Simulation summary

| crystal | symmetry | case | theory | remark | work function [eV] | expt. |
|---|---|---|---|---|---|---|
| AlCu | - | (110) film, about 8 Å thick, with In for the outermost Al | DFT-PBEsol | - | 4.1 | - |
| ZnIn2 (101) | I4/mcm | thickness t = 4.2 Å | DFT-PBE | - | 4.0 | - |
| TaRe2 (110) | I4/mmm | thickness t = 11.1 Å | DFT-PBEsol | - | 4.8 | - |
| WMoSi4 | C2/m | (100) surface, 3.9 Å film | DFT-PBEsol | - | 4.5 | - |
| dinickel boride (Ni2B) | I4/mcm | (100) slab, thickness t = 9.9 Å | DFT-r2SCAN | - | 4.4 | - |
| WN | P63mc | (10-10) surface, 5.1 Å film | DFT-r2SCAN | - | 4.9 | WN (phase not stated): work function 5 eV |
| TiW4 | C2/m | (100) surface, 19.2 Å film | DFT-PBEsol | - | 4.5 | - |
| CoNiSi4 (100) | C2/m | thickness t = 6.2 Å | DFT-r2SCAN | - | 5.1 | - |
| HfNbCN | R3m | (11-20) surface, 7.9 Å film | DFT (LDA) | - | 3.8 | - |
| Sb4Se3Te3 | - | Cl substituting for Te (site 3 of 3) in a sheet, 1 in 6 | DFT-PBEsol | doubtful | 4.2 | - |
| Be2Co4GaGe (11-20) | R-3m | thickness t = 7.7 Å | DFT-PBE | - | 4.6 | - |
| Ni2GaBi (100) | Pmn21 | thickness t = 8.1 Å | vdW-DF-C09 | - | 4.3 | - |
| Fe2CoNiB2 | Fmm2 | (110) surface, 7.1 Å film | DFT-r2SCAN | - | 4.4 | - |
| titanium(III) oxychloride (TiOCl) | Pmmn | atomically thin sheet, 1 ML | DFT (LDA) | - | 5.5 | - |
| TiPdSi2 (110) | Pmc21 | thickness t = 8.8 Å | DFT-PBEsol | - | 4.5 | - |
| CoNiGeSi3 | R3m | (11-20) surface, 5.7 Å film | DFT-r2SCAN | - | 5.0 | - |
| CrFe2 (001) | Fmmm | thickness t = 17.8 Å | DFT-PBEsol | not the ground state | 4.8 | - |
| CoCu (11-20) | P-6m2 | thickness t = 6.1 Å | DFT-PBE | - | 3.9 | - |
| chromium (Cr) | - | film, in (001) orientation,, t ≈ 10 Å, outermost Cr atoms replaced with Ni | DFT-PBE | doubtful | 4.3 | - |
| Co2NiSi6 (100) | Immm | thickness t = 7.6 Å | DFT-PBE | - | 5.0 | - |
| Pd2As (10-10) | P-62m | thickness t = 11.6 Å | DFT-r2SCAN | - | 4.8 | - |
| Au3CuIn2 (110) | P4mm | thickness t = 7.5 Å | r2SCAN+D4 | - | 4.5 | - |
| TaW (100) | Cmmm | thickness t = 9.6 Å | DFT-PBE | - | 4.0 | - |
| NbMoSe4 | Pmmn | atomically thin sheet, 1 ML | PBE+D3(BJ) | - | 5.4 | - |
| TaN | - | (10-10) film, about 8 Å thick, with W for the outermost Ta | revPBE | - | 4.1 | - |
| TiW2 (001) | C2/m | thickness t = 9.0 Å | r2SCAN+SOC | - | 3.3 | - |
| TiNbC2 | R-3m | (10-10) surface, 4.5 Å film | DFT-PBE | - | 4.2 | - |
| PtSSe | P3m1 | sheet, 5 layers | DFT-PBEsol | doubtful | 4.5 | - |
| Zr2CAl MAX phase (10-10) | - | thickness t = 5.7 Å | DFT-PBE | - | 3.5 | - |
| cobalt aluminide (CoAl) | R-3m | (11-20) slab, thickness t = 9.4 Å | vdW-DF-cx | - | 4.3 | - |
| MnP-type palladium monogermanide (010) | - | thickness t = 5.3 Å | optB86b-vdW | doubtful | 4.6 | - |
| ε-dititanium nitride (100) | - | thickness t = 7.4 Å | DFT-PBE | - | 3.3 | - |